r2SCAN predicts that In2AlP2As (P-3m1) has a formation energy from the elements of -0.17 eV atom⁻¹.